DFT results

## (0001) surface of hexagonal La₂O₃, initially bare, after adsorbing 11.6 HBr per square nanometre, 1.20 nm² cell
r2SCAN+rVV10 results
remark: a rebuilt layer, which a real surface needn't reach
valence band maximum of the slab's upper half relative to vacuum: -7.07 eV
conduction band minimum of the slab's upper half relative to vacuum: -3.48 eV

## substitutional Ta on the Cu site at the coincidence-site interface of Al-terminated θ-CuAl₂(001) and O-terminated α-quartz SiO₂(0001), one solute atom per 1.08 nm², matched at 3:5 surface cells, rotated by 15°, SiO2 strained by 3.5% and -0.4%
RPBE results
remark: not checked against measurements; an idealized interface, with no sites tried inside the SiO2; the partner has distorted
solute binding energy at the most stable site relative to a substitutional site in bulk CuAl₂, negative if bound: -0.90 eV

## cubic In₂O₃, zirconium incorporated on the indium sublattice paired with a vacancy on the indium sublattice, charge -1, spin 1/2, on the In site with 6 O at a mean 2.18 Å and the In site with 6 O at a mean 2.19 Å, about C1 symmetry, nucleus: In with 6 O at 2.06 to 2.30 Å, 2.3 Å from the atom with the most spin
DFT-HSE06 results
remark: this charge is never the stable one; the isotropic part lacks core polarization
indium-115 isotropic HFC constant: -142 MHz
b(¹¹⁵In) (A∥ = a + 2b): -1.87 MHz

## wurtzite AlN, chromium incorporated on the aluminum sublattice, charge +2, spin 1/2, about Cs symmetry, nucleus: Al with 4 N at 1.87 to 1.97 Å, 3.16 Å from the atom with the most spin, mean of 2 alike
PBEsol on HSE06 geometries results
aluminum-27 nuclear quadrupole coupling eQV_zz/h: 7.60 MHz
Voronoi spin population of the atom: 0.007 electrons

## perovskite CaTiO₃:Sr,Zr (4 Sr_Ca + 4 Zr_Ti per 8 f.u.), one quasi-random cell, stress-free, space group P1
r2SCAN+rVV10 results
remark: not checked against measurements
oxygen character of the valence-band-edge states: 0.97
normalized projection of the CBM onto Ti atoms: 0.83
normalized projection of the CBM onto Zr atoms: 0.08
normalized projection of the CBM onto O atoms: 0.06

## an adlayer of Al(CH3) on Al/Cu-terminated θ-CuAl2(101), 1.41 nm² cell
RPBE//rev-vdW-DF2 results
remark: not checked against measurements
average formation energy per adsorbate at a coverage of 10.7 nm⁻², relative to bulk Al and gas-phase CH₄ and H₂: 1.00 eV

## gas-phase dissociative ionization e⁻ + Bi(NMe2) → Bi + NMe2⁺ (rearranged) + 2 e⁻
B2GP-PLYP-D3(BJ)//ωB97X-D3(BJ) results
remark: not checked against measurements; a ground state's spin is unsure
thermochemical threshold Eth(0 K): 7.34 eV

## Cl at the (20-21)[1-210] symmetric tilt grain boundary in hcp Ru, substituting for Ru, 1.39 solute atoms per nm²
PBEsol + Landauer transport results
remark: the same calculation in r2SCAN missed its lab check on pure metals' clean boundaries; may not be converged
additional specific resistance due to the solute: 0.072 fΩ m²
specific resistance: 0.544 fΩ m²
average probability of electron reflection: 44.8 %
Landauer G/A: 0.8243 ×10¹⁵ S/m²

## hydroxylated monoclinic ZrO2(-111), with 4.5 bridging OH per nm², surface Zr atom (bonded to 6 O, and to Cl of the adsorbate; 1.5 Å below the adsorbate-free surface's top heavy atom; one of 2 alike) beside intact adsorbed TiCl4, coverage 0.75 per nm²
PBEsol ΔSCF on r2SCAN+rVV10 geometries results
remark: its lab check passed, but had no case like this; a bond of the surface opens; less sure for a transition metal in a compound
Zr 3d5/2 binding energy shift relative to the substrate peak: 0.14 eV

## V_O with 2 added H near the a-HfO₂/a-Al₂O₃ interface, 0.1 Å into the amorphous Al2O3 from interface 1
DFT-HSE06 results
remark: one site in one model
total spin magnetization in charge state +2: 0.00 Bohr magnetons

## overall reaction TiI₄(g) + 10 SiH₂I₂(g) = TiSi₂(s) + 8 SiHI₃(g) + 6 H₂(g)
ωB97M(2) with measured sublimation enthalpies and rev-vdW-DF2's formation energy of the solid results
remark: the same calculation in ωB97M-V missed its lab check
ΔrH(298 K): -0.53 eV

## diamond-cubic Ge (space group Fd-3m), Rh on Ge's site, in its lowest form at each charge
DFT-HSE06 results
relaxation volume in charge state 0: -4.4 Å3
(dE_f/dε_∥)_min over orientations, (001) biaxial strain, tension positive, q = 0: -10 meV/%
largest (most positive or least negative) strain derivative of the formation energy among defect orientations, (001) biaxial tension, q = 0: 44 meV/%
lowest slope of formation energy vs. tensile strain among defect orientations, uniaxial stress along [110], charge 0: -49 meV/%
highest slope of formation energy vs. tensile strain among defect orientations, uniaxial stress along [110], charge 0: 39 meV/%

## the first transition state in the aqueous cleavage of the Al-O bond of Al(OH)F(H2O)-OAl(OH)2(H2O) (a cluster model of Al2O3) by HF, 3 further explicit waters, etchant at 1 mol/L, a path on which the metal first binds the new group; at this point: Al-F forms
B3LYP-D4/C-PCM results
Al–O(leaving group) distance: 1.806 angstrom
imaginary frequency (absolute value): 76 1/cm
r(Al–F, forming): 2.715 angstrom
attack angle relative to the bond to the leaving group: 81 °

## clean InP(110) surface, etch step CF3I(g) → CF3 (on 1 In) + I (on 1 P) (CF3I breaking its C-I bond), 1.47 nm² cell
transition-state theory on rev-vdW-DF2//r2SCAN+rVV10 results
remark: not checked against measurements
log10 of the gas-surface reaction rate per open site in s⁻¹ at 1 Torr and 25 °C, gas phase as the initial state: -3.4
log10 of the gas-surface reaction rate per open site in s⁻¹ at 1 Torr and 250 °C, gas phase as the initial state: -1.3
log10 of the gas-surface reaction rate per open site in s⁻¹ at 1 Torr and 600 °C, gas phase as the initial state: 0.1
log10 of the rate constant (s⁻¹) from the adsorbed state at 25 °C: -1.3
log10 of the rate constant (s⁻¹) from the adsorbed state at 250 °C: 4.6
log10 of the rate constant (s⁻¹) from the adsorbed state at 600 °C: 7.8

## silicon (100)-(2×1) surface, dimer dangling bonds each saturated by one H, reaction Si-H* + Ni(acac)2 → Si-Ni(acac)* + Hacac (ligand exchange on a hydrogen-ended surface), 1.18 nm² cell
rev-vdW-DF2//r2SCAN+rVV10 results
remark: not checked against measurements; a structure isn't fully relaxed; crowded by its periodic images
Ea from the adsorbed state: 1.04 eV
ETS − E(separated reactants): 0.38 eV
barrier for the back reaction of the adsorbed products: 0.47 eV

## zinc-blende CdS, bromine incorporated on the sulfur sublattice
DFT-r2SCAN results
Bader charge of the Br atom in charge state +1: -0.58 e